DFT results

PBE run on KNa7B4O10 (space group P1, #1) (remark: doubtful) finished: hole mass (harmonic mean over directions) = 5.660 m_e
r2SCAN run on Mg2TaSb3O12 (space group Cmm2, #35) finished: hole mass (harmonic mean over directions) = 1.609 m_e, shear modulus (Hill average) = 104.8 GPa, Young's modulus (Hill average) = 264.9 GPa, Poisson's ratio (Hill average) = 0.265, longitudinal speed of sound in a polycrystal = 7.134 km/s